First-principles data

When the Li$_{\mathrm{Ir}}$ defect in CsCl-type IrAl (on 1 of 16 sublattice sites) is calculated with DFT-HSE06, the density of states within about 0.4 eV of the Fermi level is 0.121 states/eV per atom.
We ran DFT-PBEsol on Cd4 In1 Mn1 Rh6 [No. 38] and found that its density of states within about 0.4 eV of the Fermi level is 0.740 states/eV per atom, its spin polarisation near the Fermi level is 22.86 %, its largest spin moment on one atom is 3.462 μB and its energy of mixing from MnRh6In5 and MnRh6Cd5 in the Cmmm structure is -9.021 meV/atom.
We ran DFT-HSE06 on a neutral Pt vacancy (site 2 of 5) in Mg3Pt12Ag [P4/mmm] (32-atom cell) and found that its density of states within about 0.4 eV of the Fermi level is 0.596 states/eV per atom.
When the neutral Rh$_{\mathrm{Ir}}$ defect in Ir2 Nb1 Rh1 [No. 123] (32-atom supercell) is calculated with DFT-r2SCAN, the density of states within about 0.4 eV of the Fermi level is 0.439 states/eV per atom.
When Li3AgGa2Al3 [P-62m] is calculated with DFT-PBEsol, the density of states within about 0.4 eV of the Fermi level is 0.282 states/eV per atom.
We ran DFT-PBEsol on the neutral Va$_{\mathrm{Pd}}$ defect (6-fold site) in Ga4 Pd4 Y3 [No. 12] (33-atom supercell) (remark: doubtful: the average over energy may be far from the value at the Fermi level itself, and can even change the other way) and found that its density of states within about 0.4 eV of the Fermi level is 0.569 states/eV per atom.
We ran DFT-HSE06 on the neutral C$_{\mathrm{i}}$ defect in Sc3 Se1 [No. 1] (32-atom supercell) and found that its density of states within about 0.4 eV of the Fermi level is 0.709 states/eV per atom.
When the neutral Va$_{\mathrm{P}}$ defect in Ni6 P2 Sr1 [No. 123] (36-atom supercell) is calculated with r²SCAN+rVV10, the density of states within about 0.4 eV of the Fermi level is 0.935 states/eV per atom, the spin polarisation near the Fermi level is -35.19 %, the net spin moment of the cell is 9.043 μB and the largest spin moment on one atom is 0.930 μB.
When S4 Se4 Sn1 W3 [No. 6] is calculated with GFN1-xTB (tight binding), the density of states within about 0.4 eV of the Fermi level is 0.271 states/eV per atom.
We ran WC on InRhCu10 [Cm] and found that its density of states within about 0.4 eV of the Fermi level is 0.359 states/eV per atom.
We ran DFT-PBEsol on the neutral N$_{\mathrm{C}}$ defect (next to 6 Hf) in C2 Hf3 N2 Ti1 [No. 123] (32-atom supercell) and found that its density of states within about 0.4 eV of the Fermi level is 0.299 states/eV per atom.
We ran DFT-r2SCAN on B1 Bi2 Pd6 [No. 225] and found that its density of states within about 0.4 eV of the Fermi level is 0.570 states/eV per atom.
When the neutral Va$_{\mathrm{O}}$ defect (5-fold site) in Ba3 Fe2 La1 O9 [No. 164] (30-atom supercell) is calculated with N12, the density of states within about 0.4 eV of the Fermi level is 0.347 states/eV per atom, the spin polarisation near the Fermi level is -86.90 %, the net spin moment of the cell is 10 μB and the largest spin moment on one atom is 2.613 μB.
When Al2 Ba1 Ge2 La1 [No. 164] is calculated with r²SCAN-L, the density of states within about 0.4 eV of the Fermi level is 0.452 states/eV per atom.
When Cu1 N2 Zr4 [No. 11] is calculated with r²SCAN+rVV10, the density of states within about 0.4 eV of the Fermi level is 0.461 states/eV per atom.
When the Ru$_{\mathrm{Rh}}$ defect in Ca2 La1 Rh1 [No. 63] (on 1 of 6 sublattice sites) is calculated with r²SCAN+rVV10, the density of states within about 0.4 eV of the Fermi level is 0.702 states/eV per atom.
We ran r²SCAN+SOC on the neutral B$_{\mathrm{i}}$ defect in Pt1 S4 Se3 Y8 [No. 166] (32-atom supercell) and found that its density of states within about 0.4 eV of the Fermi level is 0.418 states/eV per atom.
We ran DFT-r2SCAN on the S$_{\mathrm{C}}$ defect (site 1 of 2) in C1 Si6 [No. 160] (on 1 of 8 sublattice sites) and found that its density of states within about 0.4 eV of the Fermi level is 0.049 states/eV per atom.
We ran DFT (LDA) on the Zn$_{\mathrm{Ni}}$ defect in Bi1 F6 Ni1 [No. 148] (on 1 of 4 sublattice sites) and found that its density of states within about 0.4 eV of the Fermi level is 0.255 states/eV per atom and its largest spin moment on one atom is 0.633 μB.
We ran DFT-HSE06 on the Ti$_{\mathrm{Nb}}$ defect in beta-diniobium carbide [No. 162] (on 1 of 18 sublattice sites) and found that its density of states within about 0.4 eV of the Fermi level is 0.377 states/eV per atom.
We ran revTPSS on Ni4 Rh1 Ta1 [No. 216] and found that its density of states within about 0.4 eV of the Fermi level is 1.109 states/eV per atom.
When Al2 Rh1 Zr1 [No. 123] is calculated with OFR2, the density of states within about 0.4 eV of the Fermi level is 0.568 states/eV per atom.
When the neutral Va$_{\mathrm{Ni}}$ defect (site 3 of 3) in Nb1 Ni7 [No. 187] (24-atom supercell) is calculated with DFT-r2SCAN (remark: doubtful: the average over energy may be far from the value at the Fermi level itself, and can even change the other way), the density of states within about 0.4 eV of the Fermi level is 1.356 states/eV per atom.
We ran DFT (LDA) on the neutral Va$_{\mathrm{O}}$ defect in La3 Mg1 O1 [No. 221] (40-atom supercell) and found that its density of states within about 0.4 eV of the Fermi level is 0.901 states/eV per atom.